At the r2SCAN level, MgZnF4 in No. 109 shows a m_e* of 0.51 m_e.
According to PBEsol, Mg4ZnCd2O7 in No. 8 has a m_e* of 0.24 m_e.
At the LDA level, Ba4Zr3PbO12 in No. 229 shows a m_e* of 0.37 m_e.
According to PBE, Li9Bi2Sb in No. 71 (remark: doubtful) has a m_e* of 0.33 m_e.